DFT results

clean W(110), reaction MoF6 → MoF5* + F* at a full inhibitor layer of (dimethylamino)trimethylsilane (bound by SiMe3(NMe2) → SiC5H14N* + ½ H2; 2.0 per nm²), 1.48 nm² surface unit cell; rev-vdW-DF2//r2SCAN+rVV10 (remark: not checked against measurements; the inhibitors move aside, over an unknown barrier); reaction energy (from the separated reactants to the adsorbed products): -3.72 eV
a-Al$_2$O$_3$ with 7.2 F/nm², reaction F* + Hf(MeCp)2Me(OMe) → OMe* + Hf(MeCp)2MeF (Hf(MeCp)2Me(OMe) = methoxo(methyl)bis(methylcyclopentadienyl)hafnium), 2.22 nm² surface unit cell; HSE06-D3(BJ)//r2SCAN+rVV10 (remark: not checked against measurements; one patch of a glass that a learned potential made; the slab has a lower form); reaction energy (from the separated reactants to the adsorbed products): -1.46 eV; reaction energy (from the separated reactants to the separated products): -0.07 eV; desorption energy of the gaseous product: 1.39 eV
amorphous Si$_2$N$_2$O (1.7 NH$_2$/nm², 3.4 OH/nm², 3.4 NH/nm²), reaction N-H* + Ru(EtCp)2 → N-Ru(EtCp)* + EtCpH (Ru(EtCp)2 = bis(ethylcyclopentadienyl)ruthenium) at a full inhibitor layer of (dimethylamino)trimethylsilane (bound by SiMe3(NMe2) + H* → SiC3H9* + C2H7N; 2.5 per nm²), 1.18 nm² surface unit cell; r2SCAN+rVV10 (remark: not checked against measurements; its edge-sharing tetrahedra may be unusually reactive; one patch of a glass that a learned potential made; the slab has a lower form); reaction energy (from the separated reactants to the adsorbed products): 2.34 eV; reaction energy (from the separated reactants to the separated products): 2.87 eV
clean (100) surface of TiN, reaction NiCp2 → Ni(C5H5)* + C5H5* (NiCp2 = bis(cyclopentadienyl)nickel), 1.16 nm² surface unit cell; rev-vdW-DF2//r2SCAN+rVV10 (remark: not checked against measurements); reaction energy (from the separated reactants to the adsorbed products): -3.05 eV
H-terminated Si(110) (one H per top-layer Si atom), reaction RuCp2 → Ru(C5H5)* + C5H5* (opening one of the surface's Si-Si bonds; RuCp2 = bis(cyclopentadienyl)ruthenium), 1.25 nm² surface unit cell; optB88-vdW//r2SCAN+rVV10 (remark: not checked against measurements; the product isn't quite the equation's); reaction energy (from the separated reactants to the adsorbed products): 0.76 eV
model Ru native oxide: disordered RuO$_2$ overlayer on Ru(0001), 3.8 OH per nm², reaction O-H* + Ru(EtCp)2 → O-Ru(EtCp)* + EtCpH (Ru(EtCp)2 = bis(ethylcyclopentadienyl)ruthenium) at a full inhibitor layer of butanethiol (bound by BuSH + OH* → C4H9S* + H2O; 3.8 per nm²), less one molecule per cell,, 1.57 nm² surface unit cell; r2SCAN+rVV10 (remark: not checked against measurements; its electronic state is in doubt; one patch of a glass that a learned potential made; the reference layer relaxed to a lower form); reaction energy (from the separated reactants to the adsorbed products): 1.65 eV; reaction energy (from the separated reactants to the separated products): 1.76 eV
clean Ru(0001), reaction Ru(EtCp)2 → C14H17Ru* + H* (by C-H scission; Ru(EtCp)2 = bis(ethylcyclopentadienyl)ruthenium) at a full inhibitor layer of p-toluidine (bound by toluidine → C7H8N* + ½ H2; 1.9 per nm²), less one molecule per cell,, 1.57 nm² surface unit cell; optB88-vdW//r2SCAN+rVV10 (remark: not checked against measurements); reaction energy (from the separated reactants to the adsorbed products): -1.65 eV
a-SiO$_2$ (4.1 OH/nm²), reaction O-[C3H9Si]* + NiCp2 → O-Ni(C5H5)* + [C3H9Si]C5H5 (NiCp2 = bis(cyclopentadienyl)nickel) at a full inhibitor layer of (dimethylamino)trimethylsilane (bound by SiMe3(NMe2) + H* → SiC3H9* + C2H7N; 2.8 per nm²), less one molecule per cell,, 1.45 nm² surface unit cell; optB88-vdW//r2SCAN+rVV10 (remark: not checked against measurements; one patch of a glass that a learned potential made; the slab has a lower form); reaction energy (from the separated reactants to the adsorbed products): 1.49 eV
a-HfO$_2$ (6.7 OH/nm²), reaction O-H* + HfCpCl3 → O-HfCl3* + CpH (HfCpCl3 = trichloro(cyclopentadienyl)hafnium) at a full inhibitor layer of acetylacetone (enol) (bound by Hacac + OH* → C5H7O2* + H2O; 3.3 per nm²), 1.19 nm² surface unit cell; r2SCAN+rVV10 (remark: not checked against measurements; a surface atom is drawn up, over an unknown barrier; one patch of a glass that a learned potential made); reaction energy (from the separated reactants to the adsorbed products): 0.53 eV; reaction energy (from the separated reactants to the separated products): 0.98 eV
amorphous MoO$_3$ with 4.1 OH/nm² (model of the native oxide on Mo), reaction Ru(EtCp)2 → C14H17Ru* + H* (by C-H scission, and then H2O leaves to the gas; Ru(EtCp)2 = bis(ethylcyclopentadienyl)ruthenium) at a full inhibitor layer of butanethiol (bound by BuSH + OH* → C4H9S* + H2O; 4.1 per nm²), less one molecule per cell,, 1.46 nm² surface unit cell; HSE06-D3(BJ)//r2SCAN+rVV10 (remark: not checked against measurements; its electronic state is in doubt; one patch of a glass that a learned potential made); reaction energy (from the separated reactants to the adsorbed products): -0.04 eV; reaction energy (from the separated reactants to the separated products): 1.50 eV
clean Cu(111), reaction Ru(EtCp)(dmpd) → C14H19Ru* + H* (by C-H scission; Ru(EtCp)(dmpd) = (2,4-dimethylpentadienyl)(ethylcyclopentadienyl)ruthenium) at a full inhibitor layer of 3-hexyne (bound by hexyne → C6H9* + ½ H2; 2.7 per nm²), 1.48 nm² surface unit cell; optB88-vdW//r2SCAN+rVV10 (remark: not checked against measurements; a product has no bond to the surface, and might desorb; the inhibitors move aside, over an unknown barrier); reaction energy (from the separated reactants to the adsorbed products): 0.61 eV
hydroxylated (0001) face of hexagonal wurtzite ZnO with OH in bridging positions at 5.6 groups per nm², reaction O-H* + Ru(EtCp)2 → O-Ru(EtCp)* + EtCpH (Ru(EtCp)2 = bis(ethylcyclopentadienyl)ruthenium) at a full inhibitor layer of (dimethylamino)trimethylsilane (bound by SiMe3(NMe2) + H* → SiC3H9* + C2H7N; 2.8 per nm²), less one molecule per cell,, 1.44 nm² surface unit cell; rev-vdW-DF2//r2SCAN+rVV10 (remark: not checked against measurements; the polar slab has an unscreened field); reaction energy (from the separated reactants to the adsorbed products): 1.15 eV